DFT results

C$_8$H$_{26}$Al$_2$N$_4$ (P$\bar{1}$, triclinic), under an applied pressure of 4.5 GPa by vdW-DF => directionally averaged hole effective mass (harmonic mean) 3.073 mₑ
Pb$_4$SnSe$_3$Te$_2$ (R$\bar{3}$m, rhombohedral) by optB88-vdW (remark: doubtful) => directionally averaged hole effective mass (harmonic mean) 0.106 mₑ
TiRuAl$_2$ (F$\bar{4}$3m, cubic) by GLLB-SC => directionally averaged hole effective mass (harmonic mean) 0.605 mₑ
PdO2F2 (P-1), +1.6% biaxial strain in the (100) plane by LDA => directionally averaged hole effective mass (harmonic mean) 2.993 mₑ
CsNaI$_2$O$_6$ (Pm, monoclinic) by GGA-PBEsol => directionally averaged hole effective mass (harmonic mean) 0.770 mₑ, median energy of optical excitations 6.605 eV
K$_3$Na$_2$AuO$_2$Te (P$\bar{4}$m2, tetragonal), (001)-plane biaxial strain: -1% by r²SCAN => directionally averaged hole effective mass (harmonic mean) 1.504 mₑ, strain energy per atom 0.960 meV per atom, mean biaxial stress (tension positive) -0.587 GPa
Rb$_3$TaSe$_4$ (I$\bar{4}$3m, cubic) by SCAN => directionally averaged hole effective mass (harmonic mean) 1.257 mₑ
As$_2$SSe$_2$ (C2/m, monoclinic), under an applied pressure of 1 GPa by rMS-RPBEl => directionally averaged hole effective mass (harmonic mean) 0.430 mₑ, median energy of optical excitations 2.881 eV
HfTeSe$_4$ (P2/m, monoclinic) by rVV10 => directionally averaged hole effective mass (harmonic mean) 0.242 mₑ
C$_{10}$H$_{14}$N$_4$NiO$_{10}$ (P$\bar{1}$, triclinic), under an applied pressure of 2 GPa by HSE06 (remark: doubtful) => directionally averaged hole effective mass (harmonic mean) 4.713 mₑ
Ca2MgTe3 (Immm) by WC => directionally averaged hole effective mass (harmonic mean) 0.329 mₑ
BaSrMgS$_2$I$_2$ (Cmmm, orthorhombic) by GGA-PBEsol (remark: doubtful) => directionally averaged hole effective mass (harmonic mean) 0.803 mₑ
MgHg$_2$Be$_2$Te$_5$ (Imm2, orthorhombic) by r²SCAN => directionally averaged hole effective mass (harmonic mean) 0.264 mₑ
Al3Ga3S6TeSe2 (Cm), +2% biaxial strain in the (001) plane by GGA-PBEsol => directionally averaged hole effective mass (harmonic mean) 0.791 mₑ, strain energy per atom 3.873 meV per atom, mean biaxial stress (tension positive) 1.419 GPa
C$_2$H$_4$N$_2$Se$_2$ (P2$_1$/c, monoclinic), under an applied pressure of 1 GPa by rVV10 (remark: doubtful) => directionally averaged hole effective mass (harmonic mean) 1.708 mₑ
strontium zinc oxide (R$\bar{3}$m, rhombohedral) by r2SCAN+D3(BJ) => directionally averaged hole effective mass (harmonic mean) 1.410 mₑ
C$_6$H$_4$S$_4$ (P$\bar{1}$, triclinic), under an applied pressure of 1.5 GPa by r2SCAN+D3(BJ) => directionally averaged hole effective mass (harmonic mean) 1.962 mₑ
Pb2H2Cl4 (P21/c) by rVV10 => directionally averaged hole effective mass (harmonic mean) 1.209 mₑ, VRH shear modulus G 5.75 GPa, Young's modulus (Voigt–Reuss–Hill average) 15.19 GPa, ν$_H$ 0.321
Mg2LaBiO6 (R3) by r²SCAN (remark: doubtful) => directionally averaged hole effective mass (harmonic mean) 2.433 mₑ
SnGeSi6 (I-4), -1.2% biaxial strain in the (100) plane by TASK => directionally averaged hole effective mass (harmonic mean) 0.186 mₑ
Gd2S3-type Y2O3 (Pnma), +0.8% biaxial strain in the (001) plane by GGA-PBEsol (remark: doubtful) => directionally averaged hole effective mass (harmonic mean) 1.244 mₑ
La2LuScO6 (P-6m2) by SOGGA => directionally averaged hole effective mass (harmonic mean) 1.617 mₑ
σ-nickel(II) pyrophosphate (P2$_1$/c, monoclinic) by r²SCAN (remark: not the ground state) => directionally averaged hole effective mass (harmonic mean) 1.615 mₑ, maximum atom-resolved spin moment 1.729 μ_B
Se$_2$S (P2$_1$, monoclinic) by r2SCAN+D3(BJ) => directionally averaged hole effective mass (harmonic mean) 0.959 mₑ
Lu2Cu2SrPbS6 (Amm2), +1.5% uniaxial strain along [100] by r²SCAN => directionally averaged hole effective mass (harmonic mean) 1.369 mₑ, strain energy per atom 1.517 meV per atom, stress along the uniaxial loading direction (positive for tension) 1.516 GPa
C$_{14}$H$_4$S$_{12}$ (P2$_1$, monoclinic) by LDA => directionally averaged hole effective mass (harmonic mean) 1.236 mₑ
SrPbSe$_2$ (P4/mmm, tetragonal) by GGA-PBEsol => directionally averaged hole effective mass (harmonic mean) 0.130 mₑ
La2O3 (Pnma), -0.5% biaxial strain in the (100) plane by GGA-PBEsol => directionally averaged hole effective mass (harmonic mean) 2.529 mₑ, strain energy per atom 0.534 meV per atom, mean biaxial stress (tension positive) -0.954 GPa
Mg4Ge3Se5Te2 (R3m), -3% biaxial strain in the (0001) plane, other dimensions held by mBEEF => directionally averaged hole effective mass (harmonic mean) 0.844 mₑ
Hf$_2$N$_2$Se (P6$_3$/mmc, hexagonal), (0001)-plane biaxial strain: -1.6% by MS0 => directionally averaged hole effective mass (harmonic mean) 0.391 mₑ, strain energy per atom 9.607 meV per atom, mean biaxial stress (tension positive) -6.263 GPa
C18H12N4 (P-1), at 0.5 GPa by HISS (remark: doubtful) => directionally averaged hole effective mass (harmonic mean) 0.765 mₑ
K$_2$CaPbBr$_6$ (Fm$\bar{3}$m, cubic) by SCAN => directionally averaged hole effective mass (harmonic mean) 1.114 mₑ, median energy of optical excitations 7.341 eV